{"compound": "Hg segregated at the Σ5 (210)[001] symmetric tilt grain boundary in fcc Al", "system": "A = 0.89 nm² per solute", "method": "r²SCAN", "remark": "this method missed its lab check", "segregation energy at the preferred site with respect to the substitutional position in bulk Al (negative = exothermic) [eV]": -0.59}